Relaxed structures from a DFT study of interstitial O near the interface of Al2O3 on cation-terminated In0.5Ga0.5As(001)

They can include metastable forms and reference structures, such as a clean host or a free molecule. Learned potentials proposed many of the starting structures, and made any amorphous part.

A periodic cell (Al58As48Ga28H2In28O99, charge -1, net moment 1 μB), relaxed in r2SCAN:
263
Lattice="11.849 0 0 0 11.7451 0 0.4268 0.5867 31.418" pbc="T T T"
Ga 9.221 3.361 0.122
O 7.91 10.682 0.135
O 2.328 10.766 0.096
Ga 2.642 3.105 0.152
In 6.188 0.188 0.449
Ga 8.931 9.348 0.891
Ga 3.18 9.381 0.944
As 4.4 4.688 1.493
As 10.537 5.027 1.468
As 7.751 1.933 1.636
As 7.545 7.503 1.787
As 1.642 1.652 1.901
As 1.737 7.667 1.874
As 10.599 10.789 1.96
As 4.683 10.741 2.174
In 11.874 3.379 3.015
In 6.019 3.335 3.076
Ga 3.191 6.1 3.147
Ga 9.046 6.094 3.127
Ga 9.083 0.488 3.217
Ga 3.086 0.398 3.409
In 6.139 8.988 3.412
In 0.197 9.166 3.395
As 1.755 4.668 4.605
As 4.538 1.873 4.731
As 10.399 1.939 4.705
As 7.638 4.713 4.664
As 10.359 7.622 4.68
As 7.776 10.614 4.677
As 4.395 7.612 4.756
As 1.781 10.62 4.851
In 6.105 0.303 6.128
In 0.164 6.165 6.094
In 0.108 0.398 6.159
Ga 3.107 3.28 6.153
Ga 8.983 3.287 6.169
In 6.073 6.176 6.16
Ga 9.075 9.135 6.162
Ga 3.101 9.114 6.251
As 1.744 1.82 7.641
As 7.662 1.781 7.65
As 4.463 4.724 7.645
As 10.391 4.734 7.619
As 7.664 7.683 7.623
As 4.5 10.601 7.647
As 10.404 10.616 7.639
As 1.714 7.627 7.653
Ga 3.099 0.325 9.082
Ga 9.023 0.309 9.103
In 6.051 3.245 9.107
In 11.968 3.258 9.11
Ga 3.094 6.175 9.096
Ga 9.033 6.206 9.069
In 6.06 9.118 9.123
In 11.962 9.118 9.104
As 7.665 4.744 10.549
As 1.715 10.598 10.548
As 4.449 1.782 10.576
As 10.384 1.768 10.587
As 1.707 4.749 10.573
As 4.462 7.616 10.576
As 10.381 7.632 10.585
As 7.662 10.585 10.582
In 6.082 0.34 12.035
Ga 3.063 3.267 11.999
Ga 9.021 3.275 12.014
Ga 3.042 9.079 11.971
Ga 8.996 9.082 12.033
In 11.97 0.287 12.073
In 6.08 6.177 12.075
In 11.973 6.182 12.096
As 4.426 10.541 13.362
As 1.683 1.859 13.485
As 7.658 1.856 13.495
As 4.443 4.69 13.493
As 10.346 10.521 13.504
As 10.386 4.681 13.557
As 7.681 7.625 13.578
As 1.697 7.688 13.558
Ga 3.095 0.306 14.746
Ga 9.011 0.326 14.89
Ga 3.075 6.152 14.937
In 6.009 9.167 14.901
In 5.988 3.224 15.022
In 11.947 3.244 15.117
Ga 9.042 6.107 15.075
In 11.824 9.018 15.08
As 1.628 10.736 16.203
As 4.512 1.496 16.336
As 7.477 10.8 16.303
As 4.518 7.59 16.383
As 10.38 1.607 16.502
As 7.669 4.573 16.531
As 1.788 4.739 16.491
As 10.401 7.464 16.696
Ga 2.914 9.082 17.401
Ga 8.769 9.141 17.495
Ga 3.072 2.925 17.633
In 6.429 6.462 17.803
In 0.429 0.494 18.027
Ga 8.887 2.839 18.018
O 1.528 8.038 18.128
In 6.093 0.414 18.293
In 0.54 6.201 18.341
O 7.392 8.187 18.385
O 1.617 2.141 18.578
O 7.859 1.517 18.928
O 4.341 3.345 18.937
H 9.653 3.727 19.031
O 2.831 10.044 19.076
O 8.757 10.199 19.108
O 3.341 6.019 19.506
O 4.339 0.717 19.588
Al 1.368 9.017 19.571
O 5.747 10.274 19.663
O 0.722 4.618 19.772
Al 4.569 4.85 19.791
O 6.06 5.844 19.78
Al 7.242 9.316 19.764
O 11.518 9.347 19.828
O 11.671 11.776 19.952
Al 1.154 2.952 20.079
Al 10.204 10.653 20.131
Al 4.056 10.805 20.143
O 11.794 6.95 20.458
Al 4.385 2.253 20.583
Al 8.023 1.483 20.756
O 11.469 2.505 20.827
O 6.283 2.21 20.897
O 2.266 8.32 20.921
Al 3.089 6.807 21.003
O 9.586 0.494 21.113
O 2.611 2.923 21.081
O 7.201 8.216 21.186
Al 0.448 5.504 21.263
Al 11.02 8.338 21.33
O 4.756 4.025 21.37
Al 6.208 6.717 21.358
O 9.595 9.521 21.377
O 8.575 3.097 21.51
Al 11.437 0.853 21.652
O 3.204 10.614 21.776
Al 6.715 3.692 21.923
O 7.355 11.928 21.912
Al 10.302 3.279 21.965
O 2.12 5.647 21.99
O 4.556 6.904 21.963
O 4.311 1.182 22.168
O 10.946 4.907 22.24
O 1.26 0.922 22.388
Al 3.066 4.064 22.444
O 6.926 5.442 22.359
Al 2.164 9.243 22.446
O 9.915 7.388 22.459
Al 8.513 8.548 22.49
O 0.346 9.045 22.52
Al 5.991 1.077 22.617
Al 8.993 11.503 22.815
Al 2.874 12.084 22.828
O 10.875 11.421 23.009
O 11.022 2.296 23.257
O 6.52 2.687 23.365
Al 10.257 6.031 23.507
O 1.606 3.73 23.603
O 2.904 8.081 23.58
O 4.178 4.71 23.702
O 8.577 9.966 23.65
Al 1.055 2.034 23.825
Al 3.827 6.533 23.821
O 7.637 7.691 23.823
Al 11.817 10.219 23.828
O 8.842 1.172 23.954
O 1.822 10.334 24.029
Al 7.198 6.013 24.07
O 8.916 5.189 24.245
O 2.791 1.277 24.356
O 11.748 6.336 24.432
O 6.181 12.187 24.362
Al 7.329 1.765 24.615
Al 1.2 5.109 24.721
O 5.36 6.806 24.655
Al 10.312 1.676 24.931
Al 2.429 8.963 25.049
Al 8.209 8.951 25.093
Al 5.038 4.515 25.248
O 6.783 4.744 25.246
O 2.657 5.937 25.221
O 12.084 1.403 25.256
O 11.028 9.573 25.256
O 6.382 9.534 25.36
O 9.491 7.565 25.541
Al 8.529 4.142 25.709
Al 11.414 7.765 25.695
O 10.242 3.376 25.77
Al 5.433 8.139 25.837
Al 6.054 11.201 25.836
Al 3.655 1.392 25.906
O 4.633 2.927 25.982
O 7.828 2.511 26.079
O 1.26 8.262 26.11
O 3.769 8.68 26.119
O 9.732 0.5 26.286
O 1.063 4.292 26.291
O 4.519 11.711 26.485
O 8.583 9.696 26.702
Al 10.306 10.512 26.769
Al 0.683 1.023 26.905
O 4.54 5.285 26.874
Al 2.628 5.072 27.047
O 2.353 1.464 27.128
Al 11.432 3.706 27.081
O 11.137 6.569 27.058
Al 9.373 6.659 27.053
O 6.566 7.458 27.057
O 12.054 11.161 27.188
O 6.893 12.027 27.191
O 8.712 5.045 27.255
Al 8.407 1.243 27.365
Al 2.632 8.085 27.521
Al 4.844 3.574 27.771
O 11.521 2.127 27.875
O 1.916 6.448 27.953
Al 7.561 8.844 28.014
Al 5.588 6.305 28.105
O 3.108 3.767 28.235
O 4.174 7.492 28.349
O 10.765 9.464 28.26
O 2.12 9.527 28.407
O 5.942 9.739 28.391
Al 5.333 11.921 28.378
O 4.88 1.972 28.468
O 8.82 2.67 28.549
O 6.257 4.572 28.491
Al 12.111 6.247 28.472
O 8.814 7.463 28.452
Al 8.021 4.231 28.738
O 11.783 4.527 28.677
Al 3.068 1.799 28.776
Al 12.202 10.359 28.794
O 9.138 12.066 28.805
O 3.61 11.763 29.094
Al 10.411 1.541 29.216
Al 5.09 8.571 29.399
Al 9.898 8.483 29.455
O 8.313 9.491 29.522
O 6.162 7.15 29.719
O 11.414 7.246 29.682
O 11.556 11.941 29.697
Al 8.039 11.159 29.805
Al 2.803 10.389 29.876
O 6.45 11.961 29.875
O 1.741 2.077 29.967
Al 0.643 3.499 29.99
O 8.332 4.815 30.434
O 1.017 9.928 30.465
O 10.852 2.802 30.556
O 4.07 9.295 30.618
H 4.256 3.099 30.756
O 1.558 4.556 31.04
O 10.298 8.87 31.167
In 6.931 6.271 31.412
In 12.241 8.071 31.377
In 0.867 12.21 31.381

A periodic cell (Al58As48Ga28H2In28O99, charge +1, net moment 1 μB), relaxed in r2SCAN:
263
Lattice="11.849 0 0 0 11.7451 0 0.4268 0.5867 31.418" pbc="T T T"
In 6.442 5.406 0.044
Ga 9.096 3.039 0.128
O 7.611 10.393 0.053
Ga 2.595 3.322 0.267
In 11.599 6.323 0.279
Ga 8.569 8.833 0.307
In 6.077 0.053 0.411
Ga 2.929 9.169 0.844
O 10.587 11.648 0.886
As 4.316 4.659 1.566
As 7.592 1.749 1.665
As 10.226 4.62 1.69
As 7.383 7.282 1.736
As 1.663 1.619 1.812
As 1.618 7.405 1.787
As 4.407 10.629 2.015
As 10.092 10.498 2.058
In 11.837 3.098 3.134
In 5.878 3.194 3.114
Ga 3.082 6.037 3.24
Ga 8.867 6.017 3.236
In 0.093 8.978 3.249
In 5.941 8.914 3.268
Ga 2.98 0.321 3.4
Ga 8.731 0.298 3.373
As 1.623 4.571 4.626
As 10.233 1.727 4.712
As 7.487 4.586 4.687
As 10.249 7.542 4.66
As 1.611 10.511 4.747
As 4.405 1.757 4.755
As 4.308 7.544 4.751
As 7.471 10.448 4.757
In 11.892 6.076 6.115
In 5.918 0.212 6.235
In 11.834 0.245 6.184
Ga 2.981 3.189 6.176
Ga 8.877 3.173 6.183
In 5.95 6.086 6.19
Ga 2.958 9.036 6.209
Ga 8.918 9.019 6.174
As 1.621 1.707 7.629
As 10.281 4.631 7.612
As 1.601 7.553 7.635
As 7.549 7.573 7.641
As 10.267 10.492 7.638
As 7.552 1.688 7.658
As 4.345 4.631 7.65
As 4.319 10.492 7.676
Ga 2.972 0.243 9.117
Ga 8.925 0.224 9.117
In 5.958 3.176 9.123
In 11.874 3.173 9.111
Ga 2.992 6.107 9.096
Ga 8.937 6.11 9.087
In 5.95 9.039 9.13
In 11.863 9.032 9.114
As 4.357 1.705 10.571
As 10.298 1.686 10.583
As 1.616 4.674 10.561
As 7.577 4.665 10.562
As 4.367 7.537 10.578
As 10.294 7.545 10.586
As 1.602 10.521 10.565
As 7.564 10.507 10.579
In 6.011 0.284 12.04
Ga 2.992 3.21 11.994
Ga 8.954 3.206 12.018
Ga 2.968 9.021 11.977
Ga 8.921 9.014 12.031
In 11.891 0.234 12.092
In 6.01 6.124 12.084
In 11.906 6.119 12.101
As 4.363 10.484 13.361
As 1.624 1.804 13.481
As 7.6 1.794 13.496
As 4.379 4.632 13.484
As 10.272 10.46 13.501
As 10.328 4.616 13.554
As 1.636 7.63 13.556
As 7.619 7.57 13.582
Ga 3.05 12.009 14.743
Ga 8.972 0.283 14.895
Ga 3.037 6.114 14.93
In 5.967 9.135 14.903
In 5.944 3.185 15.011
In 11.917 3.206 15.113
Ga 8.991 6.049 15.065
In 11.783 8.986 15.071
As 1.588 10.7 16.203
As 4.487 1.452 16.326
As 7.452 10.755 16.314
As 4.483 7.556 16.38
As 10.362 1.567 16.498
As 7.621 4.536 16.527
As 1.764 4.703 16.483
As 10.359 7.427 16.681
Ga 2.891 9.059 17.399
Ga 8.761 9.117 17.513
Ga 3.088 2.915 17.618
In 6.421 6.462 17.787
In 0.441 0.494 18.023
Ga 8.882 2.826 17.992
O 1.522 8.004 18.147
In 6.1 0.4 18.275
In 0.481 6.195 18.28
O 7.382 8.173 18.41
O 1.641 2.135 18.58
O 7.871 1.498 18.924
O 4.369 3.341 18.927
H 9.656 3.72 18.998
O 2.815 10.036 19.073
O 8.769 10.17 19.141
O 3.439 6.047 19.491
O 4.358 0.715 19.589
Al 1.36 8.986 19.584
O 5.741 10.258 19.676
O 0.779 4.657 19.753
Al 4.633 4.849 19.765
O 6.129 5.836 19.789
Al 7.238 9.315 19.773
O 11.509 9.353 19.835
O 11.698 11.777 19.959
Al 1.195 2.984 20.058
Al 10.22 10.668 20.131
Al 4.056 10.799 20.123
O 11.837 6.997 20.482
Al 4.412 2.26 20.56
Al 8.061 1.487 20.742
O 11.51 2.528 20.8
O 6.319 2.208 20.898
O 2.313 8.337 20.933
Al 3.166 6.841 20.97
O 9.624 0.519 21.116
O 2.65 2.962 21.073
Al 0.529 5.548 21.236
O 7.25 8.238 21.221
Al 6.264 6.73 21.348
Al 11.044 8.373 21.347
O 4.817 4.044 21.357
O 8.613 3.121 21.486
O 9.635 9.602 21.46
Al 11.471 0.875 21.623
O 3.235 10.644 21.78
Al 10.345 3.314 21.92
Al 6.761 3.711 21.89
O 7.396 11.934 21.922
O 2.196 5.693 21.978
O 4.618 6.966 21.973
O 4.347 1.224 22.165
O 11.027 4.933 22.216
O 1.298 0.952 22.372
Al 3.14 4.108 22.417
O 7.002 5.463 22.354
Al 2.211 9.273 22.445
O 9.937 7.421 22.479
Al 8.539 8.589 22.529
O 0.395 9.082 22.518
Al 6.032 1.116 22.582
Al 9.036 11.493 22.802
Al 2.917 12.125 22.808
O 10.917 11.478 23.045
O 11.06 2.343 23.229
O 6.574 2.725 23.347
Al 10.363 6.05 23.47
O 1.67 3.775 23.587
O 2.952 8.138 23.616
O 4.236 4.796 23.667
O 8.604 9.987 23.721
Al 1.091 2.092 23.769
Al 3.882 6.602 23.762
Al 11.873 10.258 23.809
O 8.884 1.178 23.946
O 7.664 7.71 23.881
Al 7.398 5.993 24.026
O 1.862 10.377 24.047
O 9.046 5.184 24.236
O 2.844 1.331 24.34
O 6.202 0.491 24.363
O 11.836 6.397 24.411
Al 7.38 1.799 24.581
Al 1.254 5.134 24.698
O 5.328 6.824 24.758
Al 10.368 1.675 24.873
Al 2.489 9.032 25.071
O 12.145 1.484 25.219
Al 5.114 4.752 25.216
O 6.884 4.821 25.248
O 2.708 5.959 25.226
Al 8.259 8.951 25.152
O 11.088 9.56 25.221
O 6.435 9.584 25.469
O 9.555 7.564 25.582
Al 8.601 4.131 25.703
Al 11.504 7.795 25.687
O 10.287 3.351 25.759
Al 6.088 11.273 25.833
Al 3.72 1.554 25.856
O 4.658 3.123 25.949
Al 5.491 8.17 25.909
O 7.867 2.513 26.071
O 1.347 8.351 26.192
O 3.83 8.822 26.184
O 1.09 4.348 26.289
O 9.802 12.223 26.268
O 4.601 11.897 26.544
Al 10.388 10.501 26.698
Al 0.779 1.078 26.831
O 8.713 9.667 26.783
O 4.624 5.454 26.913
Al 2.703 5.165 26.957
O 11.277 6.58 27.026
O 12.183 11.181 26.997
O 2.425 1.576 27.105
Al 11.477 3.665 27.057
Al 9.519 6.602 27.052
O 6.704 7.527 27.133
O 6.951 12.045 27.212
O 8.825 5.011 27.264
Al 8.495 1.226 27.354
Al 2.729 8.17 27.575
Al 4.908 3.764 27.704
O 11.562 2.074 27.855
O 2.082 6.514 27.957
Al 5.705 6.374 28.142
Al 7.892 8.715 28.122
O 3.15 3.904 28.176
O 10.994 9.405 28.192
Al 5.412 0.547 28.321
O 6.357 4.64 28.45
Al 0.428 6.203 28.39
O 4.345 7.728 28.378
O 4.927 2.221 28.468
O 8.874 2.605 28.527
O 9.079 7.39 28.517
O 11.803 4.524 28.64
O 2.092 9.582 28.641
Al 0.488 10.443 28.561
Al 3.095 2.083 28.724
Al 8.085 4.169 28.714
O 6.531 9.709 28.821
O 9.175 11.958 28.823
O 3.733 11.995 29.135
Al 10.504 1.384 29.195
Al 10.303 8.377 29.48
Al 5.369 8.586 29.53
Al 7.868 10.996 29.643
O 11.824 11.799 29.611
O 11.694 7.164 29.677
O 8.777 9.412 29.702
Al 3.119 10.523 29.745
O 6.244 7.055 29.802
O 6.48 12.154 29.78
O 1.739 2.241 29.883
Al 0.583 3.579 30.007
O 10.876 2.702 30.511
O 8.318 4.641 30.456
O 4.285 9.451 30.583
H 4.051 3.329 30.663
O 1.415 4.716 31.082
O 2.162 10.758 31.207
In 1.006 0.752 31.329
O 10.601 8.627 31.279

A periodic cell (Al58As48Ga28H2In28O99, charge -2), relaxed in r2SCAN:
263
Lattice="11.849 0 0 0 11.7451 0 0.4268 0.5867 31.418" pbc="T T T"
Ga 9.032 3.238 0.15
In 6.309 5.863 0.124
O 4.974 7.552 0.14
O 7.56 10.422 0.064
Ga 2.564 3.304 0.242
In 11.668 6.37 0.292
In 6.086 0.1 0.424
Ga 8.825 9.11 0.483
Ga 3.605 8.649 0.691
As 4.336 4.626 1.562
As 7.645 1.794 1.662
As 10.288 4.684 1.739
As 1.692 7.54 1.723
As 10.373 10.674 1.715
As 1.629 1.574 1.757
As 7.62 7.414 1.834
As 4.404 10.585 1.942
In 0.051 3.134 3.12
In 5.93 3.208 3.083
Ga 3.091 6.071 3.145
In 0.069 9.135 3.106
Ga 9.017 0.301 3.163
In 6.054 8.978 3.22
Ga 2.979 0.259 3.33
Ga 8.974 6.074 3.293
As 1.691 4.603 4.614
As 7.648 10.527 4.642
As 4.432 1.732 4.691
As 10.299 1.768 4.704
As 7.543 4.605 4.688
As 4.37 7.582 4.687
As 10.391 7.597 4.662
As 1.639 10.491 4.738
In 6.029 0.219 6.115
In 11.897 0.27 6.14
Ga 3.047 3.19 6.122
In 0.124 6.103 6.1
In 5.992 6.128 6.132
Ga 9 9.064 6.103
Ga 8.925 3.191 6.16
Ga 3.03 9.043 6.159
As 1.675 1.733 7.615
As 7.589 1.704 7.643
As 4.396 4.659 7.621
As 10.33 4.667 7.601
As 1.674 7.579 7.638
As 7.608 7.612 7.598
As 4.403 10.529 7.618
As 10.32 10.531 7.628
Ga 8.964 0.247 9.092
Ga 3.04 0.263 9.067
In 6 3.202 9.086
In 11.917 3.197 9.08
Ga 3.046 6.121 9.079
Ga 8.977 6.146 9.052
In 6.001 9.064 9.079
In 11.912 9.057 9.081
As 7.612 4.695 10.549
As 1.654 10.549 10.545
As 4.395 1.738 10.561
As 10.333 1.719 10.577
As 1.654 4.696 10.559
As 4.416 7.571 10.567
As 10.329 7.582 10.576
As 7.597 10.527 10.572
In 6.038 0.307 12.019
Ga 3.022 3.23 11.988
Ga 8.982 3.235 12.006
Ga 3.003 9.045 11.961
Ga 8.951 9.041 12.023
In 11.928 0.256 12.066
In 6.041 6.147 12.069
In 11.933 6.145 12.081
As 4.386 10.515 13.363
As 1.645 1.827 13.486
As 7.618 1.821 13.494
As 4.401 4.664 13.49
As 10.3 10.492 13.501
As 10.348 4.653 13.556
As 7.641 7.596 13.587
As 1.658 7.658 13.555
Ga 3.066 0.286 14.752
Ga 8.982 0.306 14.893
Ga 3.045 6.137 14.937
In 5.981 9.158 14.905
In 5.958 3.208 15.013
In 11.93 3.236 15.111
Ga 9.007 6.08 15.074
In 11.798 9.01 15.072
As 1.593 10.73 16.219
As 4.489 1.485 16.342
As 7.458 10.784 16.324
As 4.485 7.589 16.393
As 10.36 1.602 16.5
As 7.63 4.565 16.54
As 1.757 4.742 16.502
As 10.367 7.461 16.7
Ga 2.884 9.084 17.422
Ga 8.758 9.148 17.535
Ga 3.07 2.942 17.632
In 6.421 6.49 17.802
In 0.418 0.522 18.037
Ga 8.879 2.844 18.014
O 1.504 8.045 18.173
In 6.094 0.426 18.3
In 0.479 6.226 18.332
O 7.385 8.199 18.437
O 1.612 2.171 18.587
O 7.869 1.518 18.943
O 4.354 3.365 18.928
H 9.656 3.74 19.014
O 2.821 10.052 19.095
O 8.768 10.2 19.156
O 3.39 6.054 19.497
O 4.34 0.736 19.591
Al 1.357 9.025 19.616
O 5.744 10.288 19.693
O 0.733 4.676 19.786
Al 4.602 4.87 19.78
O 6.098 5.863 19.788
Al 7.244 9.34 19.811
O 11.517 9.392 19.901
O 11.668 11.82 19.964
Al 1.16 3 20.081
Al 10.208 10.696 20.173
Al 4.052 10.825 20.151
O 11.804 7.015 20.511
Al 4.394 2.275 20.582
Al 8.04 1.497 20.773
O 11.479 2.551 20.828
O 6.297 2.214 20.904
Al 3.118 6.843 20.985
O 2.28 8.35 20.961
O 9.605 0.534 21.143
O 2.629 2.972 21.069
O 7.224 8.254 21.248
Al 0.467 5.559 21.281
O 4.796 4.045 21.354
Al 6.241 6.742 21.36
Al 11.033 8.402 21.406
O 8.585 3.13 21.506
O 9.599 9.614 21.473
Al 11.447 0.901 21.675
O 3.215 10.653 21.783
Al 6.731 3.722 21.917
O 7.372 11.933 21.928
Al 10.312 3.321 21.969
O 2.153 5.694 21.987
O 4.585 6.95 21.95
O 4.315 1.216 22.171
O 10.957 4.949 22.244
O 1.276 0.962 22.389
Al 3.087 4.101 22.437
O 6.963 5.479 22.369
O 9.911 7.442 22.493
Al 2.199 9.286 22.484
Al 6.001 1.108 22.603
Al 8.519 8.605 22.583
O 0.381 9.091 22.598
Al 9.027 11.495 22.839
Al 2.882 12.116 22.851
O 10.912 11.459 23.044
O 11.034 2.317 23.248
O 6.544 2.717 23.354
Al 10.294 6.083 23.523
O 1.615 3.772 23.579
O 3.006 8.166 23.61
O 4.218 4.771 23.652
Al 1.058 2.078 23.823
Al 3.868 6.588 23.771
O 8.613 10.002 23.759
O 7.661 7.741 23.926
Al 11.879 10.295 23.902
O 8.854 1.184 23.954
Al 7.278 6.039 24.076
O 1.907 10.408 24.06
O 2.792 1.372 24.344
O 8.965 5.22 24.25
O 6.159 0.489 24.354
O 11.812 6.396 24.381
Al 7.342 1.788 24.6
Al 1.219 5.151 24.688
O 5.39 6.808 24.655
Al 10.317 1.67 24.943
Al 2.538 9.023 25.099
Al 5.077 4.681 25.212
O 6.835 4.782 25.247
O 2.702 5.952 25.172
Al 8.282 8.992 25.235
O 12.095 1.413 25.253
O 11.097 9.661 25.339
O 6.425 9.624 25.44
O 9.602 7.587 25.54
O 10.267 3.388 25.729
Al 8.563 4.15 25.709
Al 11.517 7.838 25.678
Al 5.56 8.152 25.832
Al 5.978 11.278 25.834
Al 3.628 1.56 25.893
O 4.603 3.1 25.947
O 7.845 2.522 26.066
O 1.342 8.301 26.063
O 3.891 8.691 26.183
O 9.731 0.492 26.301
O 1.071 4.365 26.268
O 4.457 11.854 26.491
Al 0.677 1.142 26.934
Al 2.694 5.181 26.938
O 4.608 5.467 26.853
O 8.707 9.624 26.884
Al 10.372 10.531 26.907
Al 9.539 6.638 27.036
O 11.296 6.598 27
O 6.742 7.505 27.017
O 2.33 1.669 27.111
Al 11.433 3.751 27.061
O 6.802 12.105 27.173
O 8.826 5.04 27.25
O 12.089 11.298 27.318
Al 8.372 1.212 27.355
Al 4.883 3.8 27.711
Al 2.859 8.145 27.651
O 11.432 2.179 27.872
O 2.095 6.532 27.92
Al 5.76 6.419 28.117
O 3.13 3.951 28.18
Al 7.834 8.604 28.297
Al 5.335 0.575 28.375
O 6.336 4.661 28.406
Al 0.441 6.264 28.385
O 10.991 9.48 28.387
O 2.143 9.565 28.376
O 4.896 2.26 28.452
O 8.786 2.643 28.537
O 9.153 7.379 28.519
O 4.412 7.64 28.537
O 11.807 4.587 28.632
Al 3.03 2.134 28.752
Al 8.061 4.258 28.752
O 8.965 11.98 28.778
O 6.504 9.709 28.865
Al 12.212 10.614 28.966
O 3.631 12.125 29.099
Al 10.228 1.563 29.199
Al 2.936 10.614 29.517
O 6.625 7.141 29.556
Al 10.278 8.368 29.566
O 11.714 7.167 29.7
Al 7.774 10.927 29.669
Al 5.394 8.575 29.769
O 8.753 9.377 29.798
O 11.286 12.017 29.804
O 6.397 12.15 29.806
O 1.633 2.253 29.88
Al 0.514 3.61 30.015
O 4.146 9.757 30.338
O 8.327 4.751 30.441
O 1.472 10.783 30.437
O 10.767 2.85 30.555
H 4.008 3.316 30.625
O 1.397 4.726 31.09
O 10.636 8.584 31.332
In 0.687 0.736 31.388
